First-principles data

With r2SCAN meta-GGA, we obtain for Mg2AlCr3S8 (R-3m, no. 166) a ratio of bulk to shear moduli (K/G) of 2.35, a longitudinal sound velocity v_L of 6.69 km/s, a transverse acoustic velocity of 3.49 km/s, a mean acoustic wave velocity of 3.90 km/s, a Debye temperature of 437 K and a theoretical minimum κ_L of 1.1 W/(m K).